{"formula": "clean InSb(110) surface", "case": "neutral S atom on Sb's site, 1.80 nm² simulation cell", "xc": "r²SCAN+rVV10", "q(S) from Bader partitioning, first atomic layer [e]": -0.97, "S Bader charge, second atomic layer [e]": -0.99, "Bader charge of the S atom in the third atomic layer [e]": -0.97, "sulfur Bader charge, fourth atomic layer [e]": -0.96, "Bader charge of the S atom in the sixth atomic layer [e]": -0.96}